{"compound": "MoPtTaZn", "space_group": "Pmmm, no. 47", "method": "r2SCAN", "electronic density of states near the Fermi level (within about 0.2 eV) [states/eV per atom]": 0.713, "Fermi velocity averaged over the Fermi surface [10⁵ m/s]": 4.071, "isotropically averaged Drude plasma energy [eV]": 5.232, "orientation-averaged ρλ product [10⁻¹⁶ Ω m²]": 9.445}